Calculated properties

formula  space group  method  energy of formation [eV per atom]
Ba2Au  R-3m  PET-OMAD-S (machine-learned potential)  -0.42
Ir6Cd3AlGa2  Cmmm  PBEsol  -0.20